Task: estimate the LAK on r²SCAN geometries result for an In atom (neighbours O at 2.06, 2.07, 2.09, 2.18 and 2.46 Å; nearest metal In at 3.15 Å; 2.09 Å from the defect) at an O vacancy (charge +1; the missing O was bonded to 2 In and 1 Ga; nearest metals In at 2.0 Å, In at 2.1 Å, Ga at 2.3 Å, Ga at 3.5 Å and In at 3.8 Å) in melt-quenched amorphous InGaZnO₄ (quench rate 270 K/ps) (remark: not checked against measurements; a learned potential made the glass; the isotropic part lacks core polarization; this form is never the stable one in HSE06).
Answer: Fermi contact term for ¹¹⁵In 170 MHz, smallest-magnitude principal value of the ¹¹⁵In hyperfine tensor 160 MHz, ¹¹⁵In hyperfine interaction along the principal axis of second-strongest coupling 161 MHz and principal ¹¹⁵In hyperfine coupling constant of greatest magnitude 189 MHz